Computed values

Calculations on rhombohedral Al1 Cd2 In3 Se8 (R-3m) with MACE-MPA-0+D3(BJ) (machine-learned potential) yield a lowest Γ-point phonon frequency excluding acoustic modes (imaginary reported as negative) of 29.44 1/cm. Calculations on tetragonal Ag2 La1 Pb2 (I4/mmm) with PET-OMat-S (machine-learned potential) yield a lowest Γ-point phonon frequency excluding acoustic modes (imaginary reported as negative) of -31.60 1/cm. Calculations on trigonal Be1 Se1 Te1 Zn1 (P3m1) with SevenNet-l3i5 (machine-learned potential) yield a lowest Γ-point phonon frequency excluding acoustic modes (imaginary reported as negative) of 30.62 1/cm. Calculations on tetragonal Ir1 Mo1 Nb2 (P4/mmm) with PET-MAD-S 1.6 (machine-learned potential) yield a lowest Γ-point phonon frequency excluding acoustic modes (imaginary reported as negative) of 99.19 1/cm. With DFT (PBEsol), we obtain for Mo3Pt2NiSi3 (P3m1) a lowest Γ-point phonon frequency excluding acoustic modes (imaginary reported as negative) of 47.21 1/cm. With MACE-MPA-0 (machine-learned potential), we obtain for trigonal B1 Ga1 N2 (P3m1) a lowest Γ-point phonon frequency excluding acoustic modes (imaginary reported as negative) of 238.1 1/cm. With PET-OMat-S (machine-learned potential), we obtain for CrCo4Ga3 (P4/mmm) a lowest Γ-point phonon frequency excluding acoustic modes (imaginary reported as negative) of 95.41 1/cm. With SevenNet-l3i5 (machine-learned potential), we obtain for trigonal Ba1 O6 Rh2 Sr1 (P3m1) a lowest Γ-point phonon frequency excluding acoustic modes (imaginary reported as negative) of -76.24 1/cm. With MACE-MPA-0 (machine-learned potential), we obtain for orthorhombic O3 Ru1 Yb1 (Pnma) a lowest Γ-point phonon frequency excluding acoustic modes (imaginary reported as negative) of 52.71 1/cm. With MACE-MPA-0 (machine-learned potential), we obtain for tetragonal Mg1 Mn4 S4 Te1 (I-4m2) a lowest Γ-point phonon frequency excluding acoustic modes (imaginary reported as negative) of 41.52 1/cm. With PET-OMat-S+D3(BJ) (machine-learned potential), we obtain for monoclinic Al2 Cu3 Ga1 Se6 (C2) a lowest Γ-point phonon frequency excluding acoustic modes (imaginary reported as negative) of 37.56 1/cm. With MACE-MPA-0 (machine-learned potential), we obtain for monoclinic Cu2 S3 Se1 Sn1 Zn1 (Cc) a lowest Γ-point phonon frequency excluding acoustic modes (imaginary reported as negative) of 47.30 1/cm. With DFT (PBEsol), we obtain for orthorhombic Ag1 Ba1 Na1 Se2 (Cmme) a lowest Γ-point phonon frequency excluding acoustic modes (imaginary reported as negative) of -103.2 1/cm. With MACE-MPA-0 (machine-learned potential), we obtain for rhombohedral Mg3 S5 Se2 Zn4 (R3m) a lowest Γ-point phonon frequency excluding acoustic modes (imaginary reported as negative) of 29.09 1/cm. Calculations on Nb2Co4Si3 (P-3m1) with DFT (PBEsol) yield a lowest Γ-point phonon frequency excluding acoustic modes (imaginary reported as negative) of -166.7 1/cm. With DFT (r2SCAN), we obtain for tetragonal C1 Pd2 (I4/mcm) (remark: doubtful) a lowest Γ-point phonon frequency excluding acoustic modes (imaginary reported as negative) of -272.8 1/cm. Calculations on NpI3 (P63/m) with DFT (r2SCAN) (remark: not the ground state; doubtful) yield a lowest Γ-point phonon frequency excluding acoustic modes (imaginary reported as negative) of 44.54 1/cm. With DFT (PBEsol), we obtain for trigonal Br6 Ce1 Cs2 (P-3m1) a lowest Γ-point phonon frequency excluding acoustic modes (imaginary reported as negative) of 18.69 1/cm. Calculations on orthorhombic Ag3 Mg1 (Pmmn) with EAM (force field) yield a lowest Γ-point phonon frequency excluding acoustic modes (imaginary reported as negative) of 59.39 1/cm. Calculations on monoclinic Al5 Co2 Ti1 (P2/m) with MACE-MPA-0 (machine-learned potential) yield a lowest Γ-point phonon frequency excluding acoustic modes (imaginary reported as negative) of -90.66 1/cm. With PET-MAD-S 1.6 (machine-learned potential), we obtain for monoclinic Bi6 Se5 (C2/m) a lowest Γ-point phonon frequency excluding acoustic modes (imaginary reported as negative) of -53.50 1/cm. With PET-OMat-S (machine-learned potential), we obtain for orthorhombic Al1 Cu1 Ir1 Ni1 (Pmmm) a lowest Γ-point phonon frequency excluding acoustic modes (imaginary reported as negative) of 122.9 1/cm. Calculations on tetragonal As4 In2 Pb1 Zn1 (I-42m) with DFT (PBEsol) yield a lowest Γ-point phonon frequency excluding acoustic modes (imaginary reported as negative) of 47.26 1/cm. With HISS, we obtain for cubic Ge1 Ir3 (Pm-3m) a lowest Γ-point phonon frequency excluding acoustic modes (imaginary reported as negative) of 45.18 1/cm.